crystal; symmetry; method; result; lab value
Ag2BiSbTe4; P2/m; r2SCAN+rVV10; "Ag 4d partial density of states at the Fermi level per eV per Ag atom 0.035; Bi 6s partial density of states at the Fermi level per eV per Bi atom 0.016; Bi 6p partial density of states at the Fermi level per eV per Bi atom 0.062; Sb 5s partial density of states at the Fermi level per eV per Sb atom 0.059; Sb 5p partial density of states at the Fermi level per eV per Sb atom 0.12; Te 5s partial density of states at the Fermi level per eV per Te atom 0.005"; -
BaLaCrO4; I4mm; r2SCAN+U; incompressibility 144 GPa; -
Sc4IrCu2Al; R-3m; r2SCAN; electronic DOS at the Fermi energy 0.56 per eV per atom; -
SrCa4Au5; P4/mmm; r2SCAN; "hyperbolic bandwidth 0.00 eV; absorptive part ε2 of the interband dielectric function averaged from 800 to 2500 nm 4.6"; -
CaSi(PO4)2; P-3; r2SCAN + SOC; r2SCAN Eg w/ SOC 6.78 eV; -
Sc3PdSi2; Pnma; r2SCAN; "Sc 3d partial density of states at the Fermi level per eV per Sc atom 0.67; Pd 4d partial density of states at the Fermi level per eV per Pd atom 0.12; Si 3p partial density of states at the Fermi level per eV per Si atom 0.15"; -
Mg2PdPt; Cmmm; r2SCAN; incompressibility 122 GPa; -
RaNiIO6; P312; r2SCAN; "Pugh's ductility index (B/G) 2.34; speed of sound (longitudinal) 4.89 km/s; shear sound velocity 2.55 km/s; average elastic wave velocity vm 2.86 km/s; Debye temperature 343 K; minimum lattice thermal conductivity 0.91 W/(m K)"; -
Cr2CoIr9; P4/mmm; r2SCAN; calculated SOC-corrected band gap 0.00 eV; -
Ce6Mg23Si; Fm-3m; r2SCAN; net magnetization 0.26 Bohr magnetons per atom; -
K2NbBr6; P21/c; r2SCAN+rVV10; formation energy per atom -1.50 eV/atom; -
Nb12NiGa3; Pmmm; r2SCAN; "average partial charge on niobium by Bader partitioning 0.32 e; average partial charge on nickel by Bader partitioning -1.10 e; average partial charge on gallium by Bader partitioning -0.91 e"; -
C15H12ClN5O; P21; r2SCAN+rVV10; "mh* (∥ a) 2.5 mₑ; m*h,b 40 mₑ; hole effective mass perpendicular to the ab plane 47 mₑ"; -
Ag3ScF7; Cm; r2SCAN; "product of resistivity and electron mean free path along the least favourable axis 310 ×10⁻¹⁶ Ω m²; current spin polarization -100 %"; -
ZrOsSi; Pnma; r2SCAN; "Zr-site Vzz -4.30 ×10²¹ V/m²; quadrupole asymmetry parameter for zirconium 0.65; magnitude of the Zr quadrupole coupling constant 18.3 MHz; maximum zirconium nuclear quadrupole resonance (NQR) frequency 5.13 MHz; Si-site Vzz 1.75 ×10²¹ V/m²; quadrupole asymmetry parameter for silicon 0.32"; -
La3IrBr3; I4132; r2SCAN+rVV10; "La-site Vzz -4.34 ×10²¹ V/m²; quadrupole asymmetry parameter for lanthanum 0.97; magnitude of the La quadrupole coupling constant 21.6 MHz; maximum lanthanum nuclear quadrupole resonance (NQR) frequency 4.16 MHz; Br-site Vzz 3.89 ×10²¹ V/m²; quadrupole asymmetry parameter for bromine 0.36"; -
Sr2PbPtO6; P21/c; r2SCAN; formation energy per atom -1.81 eV/atom; -
PbGeO3; R-3; HSE06; calculated band gap Eg 3.85 eV; PbGeO3 (phase not stated): optical gap = 3.94 eV (powder, nanostructure, flower-like microstructures of nanorods 100-300 nm wide, optical absorption edge)
FeCo4Ni4; I4/mmm; r2SCAN; electronic DOS at the Fermi energy 0.96 per eV per atom; -
CsHgScBr6; P312; r2SCAN+rVV10; "formation energy relative to the convex hull 71 meV atom⁻¹; E_coh per atom 3.10 eV/atom; crystal density 4.13 g/cm³; SOC-corrected formation energy -1.472 eV/atom"; -
Ba10Ag4Au; R-3m; r2SCAN; spontaneous magnetization 0.014 T; -
C12H9BrN2O2S; P-1; r2SCAN+rVV10 shifted to the HSE06 gap; "n(0) 1.87; ε∞ 3.51; real refractive index (589 nm) 1.95; Δn(λ → ∞) 0.535; optical birefringence at 589 nm 0.647; νd 14"; -
CsSrNp2O7; P4/mmm; r2SCAN; conduction-band effective mass 2.60 mₑ; -
Ba2CoAuN; P4/mmm; r2SCAN; calculated SOC-corrected band gap 0.00 eV; -
Mg5Ag4Zn2; P-1; r2SCAN; "stiffness matrix element C45 -0.4 GPa; stiffness matrix element C46 0.0 GPa; stiffness matrix element C56 13.1 GPa"; -
Sc4Zr2Sn3C3; C2/c; r2SCAN; "Bader volume averaged over Sc sites 10.9 Å^3; Bader volume averaged over Zr sites 14.3 Å^3; Bader volume averaged over Sn sites 31.6 Å^3; Bader volume averaged over C sites 17.0 Å^3"; -
Gd3CCl3; I4132; r2SCAN; net magnetization 0.01 Bohr magnetons per atom; -
LiCaAlH6; P-31c; r2SCAN shifted to the HSE06 gap; "E_onset (direct absorption, α = 1/μm) 4.67 eV; calculated absorption onset relative to the band gap 0.76 eV; E_onset (direct absorption, α = 10/μm) 5.09 eV; direct absorption coefficient at 589 nm 0.00 per μm; η_max of an ideal 0.5 μm thick solar cell (direct transitions only) 0.0 %"; -
CoRh5Ga6; Immm; r2SCAN; formation energy per atom -0.63 eV/atom; -
Zr2Cu3AuAl2; P3m1; r2SCAN; atomic volume 16.1 Å3/atom; -
BaSr2LaRh; P4/mmm; r2SCAN; "per-atom electron population of the occupied Ba(5p) states 6.0; occupied Ba 5p band center relative to the Fermi level -14.74 eV; per-atom electron population of the occupied La(5d) states 2.4; occupied La 5d band center relative to the Fermi level -1.41 eV; per-atom electron population of the occupied La(4f) states 0.2; occupied La 4f band center relative to the Fermi level -1.83 eV"; -
C30H12F6N2O2S4; P-1; r2SCAN+rVV10 shifted to the HSE06 gap; "n(589 nm) at 51° from c 1.75; n(589 nm) at 49° from the b axis 2.21; index of refraction at 38° to the a-axis for a wavelength of 589 nm 6.46"; -